Calculated properties

GGA-PBE predicts that CuAu-ordered Ga2AsSb in P-4m2 has a unit-cell parameter a of 4.237 Å, a lattice parameter c of 5.988 Å, a density of 5.193 g/cc and an average nearest-neighbor distance of 2.566 Å.
r²SCAN predicts that monoclinic Hf2VC3 in No. 10 has a unit-cell parameter a of 5.491 Å, a lattice parameter b of 3.185 Å, a lattice parameter c of 7.767 Å, a density of 10.86 g/cc, an average nearest-neighbor distance of 2.217 Å and a β (conventional cell) of 90.18 degrees.
GGA-PBEsol gives PbCdSeTe in R3m a unit-cell parameter a of 4.282 Å, a lattice parameter c of 20.86 Å, a density of 7.912 g/cc and an average nearest-neighbor distance of 2.947 Å.
GGA-PBE gives tetragonal Ba2SnTiO6 in No. 123 a unit-cell parameter a of 5.803 Å, a lattice parameter c of 4.126 Å, a density of 6.421 g/cc, an average nearest-neighbor distance of 2.197 Å, a shortest Sn–neighbor distance in the first coordination shell of 2.063 Å and a first-shell Sn bond distance (max.) of 2.108 Å.
PBE+U gives trigonal NaMnFeF6 in No. 150 a unit-cell parameter a of 9.190 Å and a lattice parameter c of 5.080 Å. In experiments on it, a = 9.042, c = 4.995 Å (trigonal).
r²SCAN gives tetragonal ordered Nb0.5Ta0.5Al3 in No. 123 (at 16 GPa) a unit-cell parameter a of 3.717 Å, a lattice parameter c of 8.264 Å, a density of 6.336 g/cc, an average nearest-neighbor distance of 2.629 Å and an avg. NN distance at the Ta site (12 neighbors) of 2.727 Å.
GGA-PBE gives cubic Mn3CuZn4 in No. 229 (-3% biaxial strain in the (111) plane) a unit-cell parameter a of 5.909 Å, a density of 7.893 g/cc, an average nearest-neighbor distance of 2.535 Å, a shortest Zn–neighbor distance in the first coordination shell of 2.535 Å and a first-shell Zn bond distance (max.) of 2.627 Å.
PBE+U predicts that La2CoVO6 in P21/c has a unit-cell parameter a of 5.562 Å, a lattice parameter b of 5.630 Å, a lattice parameter c of 9.686 Å and a β (conventional cell) of 124.7 degrees.
PBE+U gives trigonal Y3Cr5GeO14 in No. 143 a unit-cell parameter a of 7.905 Å and a lattice parameter c of 5.293 Å.
r²SCAN predicts that trigonal InGa3Al2As6 in No. 156 (-1% biaxial strain in the (11-20) plane) has a unit-cell parameter a of 4.022 Å, a lattice parameter c of 19.86 Å, a density of 4.899 g/cc, an average nearest-neighbor distance of 2.455 Å, a shortest In–neighbor distance in the first coordination shell of 2.552 Å and a first-shell In bond distance (max.) of 2.616 Å.
GGA-PBEsol gives BePr3PSe4 in P-43m a unit-cell parameter a of 6.196 Å, a density of 5.435 g/cc and an average nearest-neighbor distance of 2.514 Å.
GGA-PBEsol predicts that rhombohedral ordered CdS0.5Te0.5 in No. 160 (+2% uniaxial strain along [1-100]) has a unit-cell parameter a of 4.409 Å, a lattice parameter c of 42.60 Å, a density of 5.421 g/cc, an average nearest-neighbor distance of 2.624 Å, a shortest Cd–neighbor distance in the first coordination shell of 2.518 Å and a first-shell Cd bond distance (max.) of 2.811 Å.